Calculated properties

At the DFT-r2SCAN level, FeRhIr<sub>4</sub> (Pmmm) shows a slope of ln(magnetic moment) vs. ln(volume) of 0.95 and a bulk modulus (K) of 312 GPa. At the DFT-r2SCAN level, Rb<sub>2</sub>KNpF<sub>6</sub> (P2<sub>1</sub>/c) shows a calculated band gap E<sub>g</sub> of 1.21 eV. At the r2SCAN+rVV10 level, BaSe2 (C2/c) shows an effective hole mass along a direction 2° from the a axis of 0.81 mₑ, a b-axis hole effective mass of 2.0 mₑ and an effective hole mass along a direction tilted 2° from the normal to the a–b plane of 7.9 mₑ. According to DFT-r2SCAN, Nb<sub>3</sub>Ru<sub>4</sub>Zn (P4/mmm) has a distance between the nearest niobium and ruthenium atoms of 2.69 Å and a distance between the nearest ruthenium and zinc atoms of 2.69 Å. According to r2SCAN+U, Cr<sub>2</sub>NbV<sub>3</sub>(PO<sub>4</sub>)<sub>6</sub> (P1) has a mean atoms-in-molecules (AIM) charge on Cr of 1.59 e, a mean atoms-in-molecules (AIM) charge on Nb of 2.97 e, a mean atoms-in-molecules (AIM) charge on V of 2.08 e, a mean atoms-in-molecules (AIM) charge on P of 3.90 e and a mean atoms-in-molecules (AIM) charge on O of -1.49 e. At the DFT-r2SCAN level, LaSc<sub>2</sub>ZrO (P4/mmm) shows a partial DOS of La 5d states at E<sub>F</sub> per eV and La atom of 0.56, a partial DOS of La 4f states at E<sub>F</sub> per eV and La atom of 0.27, a partial DOS of Sc 3d states at E<sub>F</sub> per eV and Sc atom of 0.93, a partial DOS of Zr 4d states at E<sub>F</sub> per eV and Zr atom of 2.20 and a partial DOS of O 2p states at E<sub>F</sub> per eV and O atom of 0.030. At the r2SCAN+rVV10 shifted to the HSE06 gap level, RbKRhCl<sub>6</sub> (P312) shows a refractive index extrapolated to infinite wavelength of 1.90, a high-frequency dielectric constant of 3.61, an optical constant n at 589 nm of 2.80, an optical birefringence (λ → ∞) of 0.089, a Δn at 589 nm of 1.999 and a direct-transition absorption onset at α = 1 × 10⁴ cm⁻¹ of 1.59 eV. According to DFT-r2SCAN, ZrTi<sub>2</sub>InB (P4/mmm) has a Ti quadrupolar coupling magnitude of 75.9 MHz, a highest Ti NQR frequency of 16.3 MHz, an electric field gradient (EFG) V<sub>zz</sub> at indium nuclei of 3.70 ×10²¹ V/m², an EFG asymmetry parameter η at the In site of 0.11, an In quadrupolar coupling magnitude of 69.0 MHz and a highest In NQR frequency of 11.5 MHz. At the r2SCAN shifted to the HSE06 gap level, RaWO<sub>4</sub> (I4<sub>1</sub>/a) shows an index of refraction at 589 nm for light polarized perpendicular to the c-axis of 1.90 and a refractive index along the c axis at 589 nm of 1.88. According to r2SCAN+rVV10 shifted to the HSE06 gap, NaTlReCl<sub>6</sub> (P-31c) has a refractive index extrapolated to infinite wavelength of 1.90, a high-frequency dielectric constant of 3.61, an optical constant n at 589 nm of 1.98, an optical birefringence (λ → ∞) of 0.017, a Δn at 589 nm of 0.026 and a reciprocal dispersive power of 12. At the r2SCAN shifted to the HSE06 gap level, CaNpO<sub>4</sub> (C2/m) shows a refractive index extrapolated to infinite wavelength of 2.29, a high-frequency dielectric constant of 5.23, an optical constant n at 589 nm of 2.43, an optical birefringence (λ → ∞) of 0.432, a Δn at 589 nm of 0.589 and a direct-transition absorption onset at α = 1 × 10⁴ cm⁻¹ of 2.68 eV. At the DFT-r2SCAN level, LaHfAs<sub>2</sub> (R-3m) shows an enthalpy of formation of -1.47 eV atom⁻¹.